Simulation summary

At the r²SCAN on HSE06 geometries level, Au on Al's site in α-Al2O3 [R-3c] (charge -1, spin 1/2, about C1 symmetry, nucleus: O with 3 Al at 1.82 to 1.95 Å and 1 Au at 2.28 Å, 2.28 Å from the atom with the most spin) shows a quadrupole coupling eQVzz/h of ¹⁷O of 1.85 MHz and a net spin on the atom (in its Voronoi cell) of 0.100 electrons.
At the r²SCAN+rVV10//rev-vdW-DF2 level, the reaction SiH2I2* → SiHI2* + H* on Si-terminated TaSi2(10-12) precovered with 3.9 N(CH3)2 per nm² (1.53 nm² cell) (remark: the same calculation in rev-vdW-DF2 missed its lab check on clean surfaces' barriers; the layer rearranges into a higher form than its reference, and a lower one may exist; the barrier may be far too high, as the top wasn't joined to the reactant; any barrier to entering the layer is left out; no saddle, as the path falls straight to the products) shows an energy of the proposed path's top relative to the gas-phase reactant of 0.15 eV.
According to RPBE-D3//r²SCAN+rVV10, MoCl<sub>5</sub> adsorbed on Si<sub>0.5</sub>Ge<sub>0.5</sub>(100) with OH on the Si and H on the Ge of each dimer, on alternate sides of the row (coverage 0.82 per nm², intact) (remark: not checked against measurements; the gap nearly closes, so it's sensitive to the cell and method; one random arrangement of the alloy) has an adsorption energy (negative if bound) of -1.48 eV.
According to rev-vdW-DF2, substitutional Sb at a site 4.6 Å below the Mo(100) surface (remark: this method missed its lab check on pure metals) has a substitution energy (Sb taken from gaseous SbH3 minus 3/2 H2, Mo returned to solid Mo) of -0.28 eV.
According to TASK, a Si vacancy with added 3 H near the interface of HfO2 on Si(001) (3.1 Å into the Si from interface 1, the upper (001) face of Si against HfO2) (remark: one site in one model; shallow levels aren't counted) has a stable charge with the Fermi level at the VBM of Si of 1 e and a stable charge with the Fermi level at the CBM of Si of -1 e.
According to HSE06 on r²SCAN+rVV10 geometries, an NbOI2-type monolayer of ZrOF2 (relaxed from a polar start) (remark: not checked against measurements; it has no polar well; another form is lower than the polar one) has a valence band maximum relative to the vacuum above (at Γ) of -8.038 eV and a conduction band minimum relative to the vacuum above (at Γ) of -2.920 eV.
According to r²SCAN+rVV10, a shorted capacitor of polar (Pca21) Hf0.5Zr0.5O2 (111) between Pt(111) electrodes (6 cation planes thick, ordered alloy, fcc Pt strained to fit the film, abrupt single-domain model, polarization counted from cubic fluorite, with 1 O added for each outermost cation at its top interface, polarized toward the top interface, at the interface that the polarization points away from) (remark: not checked against measurements; an electrode reconstructed) has a distance from the film's outermost cations to the electrode's first plane of 3.01 Å, a buckling of the electrode's first plane of 0.20 Å, a Bader charge of the nearer half of the electrode of 0.46 e/nm², a mean Bader charge of the film's outermost O of -1.19 e and a greatest height of the film's O beyond its outermost cations of 1.10 Å.
At the HSE06 on r²SCAN geometries level, a Ga atom (bonded to 4 O at 1.82 to 1.96 Å) in non-crystalline Ga-Zn oxide of metal composition Ga:Zn = 1:1 (defect-free, quenched sample 4) (remark: such values missed their lab check; a learned potential made the glass) shows a quadrupole coupling C_Q of ⁷¹Ga of -30.3 MHz.
According to DD-RSH-CAM, a C atom occupying an O lattice site in ceria (ceric oxide) [No. 225] (remark: this charge state isn't settled) has a distance from the C atom to its nearest neighbour, O (charge +6) of 1.27 Å, a displacement of the C atom from the lattice site (charge +6) of 1.34 Å, a distance from the C atom to its nearest neighbour, O (charge +4) of 1.28 Å, a displacement of the C atom from the lattice site (charge +4) of 0.86 Å, a distance from the C atom to its nearest neighbour, O (charge +1) of 1.27 Å and a displacement of the C atom from the lattice site (charge +1) of 0.55 Å.
At the rev-vdW-DF2 level, the reaction Ir(acac)3* → Ir(CH3C(O)CC(CH3)O)(acac)2* + H* on Ir(111) precovered with 3.7 CH3 per nm² (1.61 nm² cell, acac: acetylacetonate) shows a C-H distance in the transition state (breaking bond) of 1.55 Å, a magnitude of the transition state's imaginary frequency (rigid slab) of 759 cm-1, a net Bader charge on the adsorbate in the transition state of -0.57 e and a zero-point correction to the forward barrier of -0.15 eV.
According to HSE06 ΔSCF, an O atom (bonded to 4 Ga at 1.90 to 2.19 Å; 4.8 Å from the defect's centre; 3.5 Å into the β-Ga2O3 from the interface) at an O vacancy (charge +2; 3.1 Å into the β-Ga2O3 from the interface) in a stack of a-Al<sub>2</sub>O<sub>3</sub> on (-201)-oriented β-Ga<sub>2</sub>O<sub>3</sub> (remark: atoms' shifts narrowly missed their lab check; one small model of the interface; the glass has partly ordered) has a core-level O 1s binding-energy shift (relative to the same atom without the defect) of 0.61 eV.
According to DFT (r2SCAN), RuSi (ruthenium monosilicide) [No. 221] (in uniaxial strain normal to (100), lateral lattice held) (remark: run without spin, though a magnetic state lies lower at the highest stress; past the first instability in r2SCAN) has a strain energy (at 30% tensile strain) of 824.5 meV/atom, a strain energy (at 33% tensile strain) of 933.2 meV/atom, a strain energy (at 36% tensile strain) of 1043.7 meV/atom, a strain energy (at 39% tensile strain) of 1155.5 meV/atom, a strain energy (at 42% tensile strain) of 1267.8 meV/atom and a strain energy (at 45% tensile strain) of 1380.0 meV/atom.
According to rev-vdW-DF2, cyclo[CCH(O)CH2CH2CCHCHCH2] adsorbed on Rh(100) (remark: this method missed its lab check) has a formation energy (against H2O(g), CH4(g) and H2(g)) of 6.44 eV.
According to HSE06 ΔSCF on r²SCAN+rVV10 geometries, a surface O atom (bonded to 2 Ga, and to Mo of the adsorbate; 0.2 Å above the adsorbate-free surface's top heavy atom) beside reacted MoO2Cl2 (split into ClMoO2 (on Ga and O) and Cl (on Ga)) on beta-Ga<sub>2</sub>O<sub>3</sub> (010) (clean surface) (coverage 0.73 per nm²) (remark: its lab check passed, but had no case like this; the surface is metastable, as it has a lower form; other products may be lower) has a core-level O 1s binding energy (from the vacuum level of the adsorbate-free surface, calibrated to one measured line) of 537.31 eV and a core-level O 1s binding-energy shift (relative to the substrate's own line) of 1.02 eV.
At the r²SCAN-D4//ωB97X-D3(BJ) level, the gas-phase dissociative electron attachment e⁻ + InCl2(iPr-amd) → InCl2 + iPr-amd⁻ (iPr-amd: N,N'-diisopropylacetamidinato) (remark: not checked against measurements) shows a thermochemical threshold energy at 0 K of 1.63 eV.
According to DFT (r2SCAN), the Mn interstitial in zinc-blende gallium monophosphide [No. 216] (in the lowest form on its migration path) (remark: not checked against measurements) has an isotropic principal value of the elastic dipole (positive if it expands the crystal) (charge +2, Fermi level at the valence band top) of 8.9 eV.
At the DFT (r2SCAN) level, an O atom (bonded to 3 Ga; 3.81 Å from the defect) at an O vacancy (charge +2; the missing O was bonded to 3 Ga; nearest metals Ga at 1.9 Å, Ga at 2.8 Å, Ga at 2.9 Å, Ga at 3.1 Å and Ga at 3.6 Å) in non-crystalline Ga-Zn oxide of metal composition Ga:Zn = 5:1 (remark: not checked against measurements; a learned potential made the glass; includes a lasting rearrangement of the glass; without the cell's charged background, about 0.2 eV higher per unit of positive charge; with the core hole its sign may differ) shows an initial-state O 1s binding-energy shift (relative to its element's mean in the defect-free film) of -0.61 eV and an initial-state O 1s binding-energy shift (relative to the same atom without the defect) of -0.53 eV.
According to DFT (r2SCAN), Si on Hf's site next to a vacancy of O in HfSiO4 [I41/amd] (charge -1, C1 symmetry, atom: the defect's Si, with 3 O as neighbours) has an on-site force constant (stiffest axis, with all other atoms held) of 21.4 eV/Å², an on-site force constant (middle axis, with all other atoms held) of 18.5 eV/Å² and an on-site force constant (softest axis, with all other atoms held) of 13.5 eV/Å².
According to BEEF-vdW on rescaled rev-vdW-DF2 geometries, O absorbed interstitially beneath the Si-terminated (10-11) surface of hexagonal MoSi<sub>2</sub> (the most weakly bound atom of an adsorbed layer of 5.6 O atoms/nm² (4 per cell), with the others left on the surface, most stable site 2.15 to 4.3 Å deep) (remark: the same calculation in rev-vdW-DF2 missed its lab check on pure metals) has an energy relative to O on the surface of 3.46 eV.
At the DFT (r2SCAN) level, the H interstitial complexed with the Te vacancy in sphalerite-type cadmium(II) telluride (in its lowest form at each charge) (remark: the pair may not be bound; not checked against measurements) shows a relaxation volume (charge +3, Fermi level at the valence band top) of 61.0 Å³, a relaxation volume (charge +3, Fermi level at the conduction band bottom) of 99.3 Å³, a slope of the formation energy with tensile biaxial strain in the (001) plane (charge +3, Fermi level at the valence band top, minimum over orientations) of -106 meV/%, a slope of the formation energy with tensile biaxial strain in the (001) plane (charge +3, Fermi level at the valence band top, maximum over orientations) of -89 meV/%, a slope of the formation energy with tensile strain under uniaxial stress along [110] (charge +3, Fermi level at the valence band top, minimum over orientations) of -55 meV/% and a slope of the formation energy with tensile strain under uniaxial stress along [110] (charge +3, Fermi level at the valence band top, maximum over orientations) of -39 meV/%.
At the optB88-vdW//rev-vdW-DF2 level, the reaction Al(CH<sub>3</sub>)* + H* → Al* + CH<sub>4</sub>* on Al/Ru-terminated RuAl(110) (remark: the same calculation in rev-vdW-DF2 missed its lab check) shows an activation barrier from the separately adsorbed reactants of 1.75 eV.
According to r²SCAN molecular dynamics, one impact of a neutral 25 eV H atom on bare amorphous InGaZnO4 (incident along the normal, aimed at a point 0.1 Å from the highest In atom, on a line that passes 1.69 Å from O at the top and 0.10 Å from In 1.2 Å below the top, slab at 0 K, depths below the host's highest atom, negative above it) (remark: the pseudopotentials make the closest collision's repulsion too high; one trajectory, not a mean; a learned potential made the glass) has a depth of the projectile (at 0.1 fs) of -2.31 Å, a depth of the projectile (at 1 fs) of -1.68 Å, a depth of the projectile (at 1.9 fs) of -1.05 Å, a depth of the projectile (at 2.9 fs) of -0.42 Å, a depth of the projectile (at 3.8 fs) of 0.20 Å and a depth of the projectile (at 4.4 fs) of 0.37 Å.
At the HSE06 ΔSCF on r²SCAN+rVV10 geometries level, a Si atom (bonded to 3 Cl and Si, and to 2 O of the surface) of intact adsorbed Si2Cl6 on HfO<sub>2</sub> (amorphous, 6.7 surface OH per nm²) (coverage 0.84 per nm²) (remark: its lab check passed, but had no case like this; one small patch, and a learned potential made the glass; at best metastable, as a reacted form is lower) shows a core-level Si 2p3/2 binding energy (from the vacuum level of the adsorbate-free surface, calibrated to one measured line) of 107.12 eV.
According to DFT (PBEsol), the MgO(100)-supported Bi_5 cluster (bare support) (lowest form found, unreacted with the surface) (remark: the same calculation in r2SCAN+rVV10 missed its lab check) has a binding energy per atom against isolated adatoms (positive if bound) of 1.82 eV, an energy to detach one atom as an isolated adatom of 1.23 eV, a binding energy per atom against free atoms (positive if bound) of 2.36 eV and an energy to split into adsorbed clusters of 3 and 2 atoms of 1.89 eV.